First-principles data

- hexagonal InPd2Sr in P63/mmc, neutral V_Sr, 32-atom simulation cell, with respect to the elemental phases: BEEF-vdW (remark: doubtful: it includes the strain energy of another functional's geometry) energy of formation 3.12 eV
- tetragonal InCuAg2S4 in I-4, neutral V_Ag (site 2 of 2), 32-atom simulation cell, with respect to the elemental phases: MACE-MPA-0 (machine-learned potential) energy of formation 1.37 eV
- Mg2Zn2STe3 in Pm, neutral Te vacancy (site 2 of 3), 32-atom cell, from the pure elements: PET-OMat-S (machine-learned potential) energy of formation 2.95 eV
- orthorhombic Al4Ga3As7 in Imm2, neutral As_Al (site 1 of 2), 28-atom simulation cell, with respect to the elemental phases: LDA (remark: doubtful: it includes the strain energy of another functional's geometry) energy of formation 2.24 eV
- tetragonal In4CuPd15 in P4/mmm, neutral V_Pd (site 3 of 6), 40-atom simulation cell, with respect to the elemental phases: r2SCAN energy of formation 1.13 eV
- orthorhombic InAg3Mg2 in Cmmm, neutral H_i, 36-atom simulation cell, with respect to the elemental phases: LDA (remark: doubtful: it includes the strain energy of another functional's geometry) energy of formation 0.17 eV
- tetragonal Mo2Ta3 in P4/mmm, neutral V_Mo (site 1 of 2), supercell of 40 atoms, under tantalum-rich conditions: PBEsol energy of formation 3.01 eV
- cubic Cu4IrNb in F-43m, neutral Cu_Ir, 24-atom simulation cell, with respect to the elemental phases: PBEsol energy of formation 1.41 eV